| compound | symmetry | case | method | remark | surface energy [J/m2] |
|---|---|---|---|---|---|
| LaN2 (110) | Fm-3m, no. 225 | film 8.1 angstroms in thickness | PET-OMAD-S (machine-learned potential) | - | -1.0 |
| Zr2AlC (11-20) | R-3m, no. 166 | film 9.9 angstroms in thickness | r²SCAN+SOC | doubtful: it includes the strain energy of another functional's geometry | 2.2 |
| LaYAgCu | F-43m | (110) surface, 12.7 Å film | LDA (VWN) | doubtful: it includes the strain energy of another functional's geometry | 1.0 |
| Mg2MnNi3 (10-10) | P63/mmc, no. 194 | film 12.7 angstroms in thickness | HISS | doubtful: it includes the strain energy of another functional's geometry | 1.0 |
| BaSr5O6 (010) | C2/m, no. 12 | film 16.5 angstroms in thickness | HSE | - | 1.3 |
| Sc2Ru3In (100) | Cmmm, no. 65 | film 6.6 angstroms in thickness | PET-OMAD-S (machine-learned potential) | - | 2.0 |
| Pb3S2Te (010) | C2/c, no. 15 | film 19.5 angstroms in thickness | BLYP | doubtful: it includes the strain energy of another functional's geometry | 0.1 |
| Ir2CoNi (100) | I-4m2, no. 119 | film 3.6 angstroms in thickness | r²SCAN | doubtful: the reference from which the result counts may be unsound | 2.4 |
| CoAl2Si2 (010) | C2/m, no. 12 | film 7.3 angstroms in thickness | HISS | doubtful: it includes the strain energy of another functional's geometry | 1.5 |
| TaAuAg (110) | P4/nmm, no. 129 | film 8.1 angstroms in thickness | EAM (force field) | - | 1.2 |
| HgZn4SeTe4 (010) | Cm, no. 8 | film 8.6 angstroms in thickness | PBEsol+D3(BJ) | doubtful: it includes the strain energy of another functional's geometry | 0.6 |
| BaZrIr (100) | P4/nmm, no. 129 | film 14.0 angstroms in thickness | LDA | doubtful: it includes the strain energy of another functional's geometry | 1.1 |